DFT results

Within r²SCAN, TlPbVO5 (space group C2/c) is found to have a NN V–O separation of 1.70 angstrom, a NN Tl–O separation of 2.05 angstrom and a NN Pb–O separation of 2.29 angstrom.

Within r²SCAN, Ti3SiN2 (space group P63/mmc) is found to have an ε_2^inter(0.5 eV) of 61, an ε_2^inter(0.75 eV) of 64, an ε_2^inter(1 eV) of 54, an ε_2^inter(1.25 eV) of 53, an ε_2^inter(1.5 eV) of 50 and an ε_2^inter(2 eV) of 19.

Within r²SCAN, α-ScO(OH) is found to have a H quadrupolar coupling constant C_Q (absolute value) of 0.236 MHz and a frequency of the uppermost H NQR line of 0.178 MHz.

In3Ga2Sn3 (space group Immm) was studied in r²SCAN, where its gallium electric field gradient (V_zz) equals -1.44 ×10²¹ V/m², its EFG asymmetry (Ga) equals 0.74, its Ga quadrupolar coupling constant C_Q (absolute value) equals 5.96 MHz and its frequency of the uppermost Ga NQR line equals 3.24 MHz.